According to r2SCAN meta-GGA, the (0001) surface of LiRh (P-6m2) (another cut) has a specific surface energy of 1.68 J/m2. According to r2SCAN+rVV10, the (001) surface of MgAuSb (P4/nmm) has a specific surface energy of 0.66 J/m2. At the r2SCAN meta-GGA level, the (331) facet of Ba$_{2}$PtAu (Fm$\bar{3}$m, no. 225) shows a specific surface energy of 0.55 J/m2. According to DFT (PBE), the (211) facet of Ni$_{2}$B (I4/mcm, no. 140) (no spin) has a specific surface energy of 2.14 J/m2. At the r2SCAN meta-GGA level, the (10$\bar{1}$2) facet of AcCuSi (P6$_{3}$/mmc, no. 194) shows a specific surface energy of 0.99 J/m2. According to r2SCAN meta-GGA, the (001) facet of LaZrSi (P4/nmm, no. 129) has a specific surface energy of 0.44 J/m2. At the r2SCAN meta-GGA level, the (11$\bar{2}$1) facet of Li$_{2}$Pd (P6/mmm, no. 191) shows a specific surface energy of 0.82 J/m2. According to r2SCAN+rVV10, the (001) facet of Ca$_{3}$OsC (Pmmm, no. 47) has a specific surface energy of 0.48 J/m2.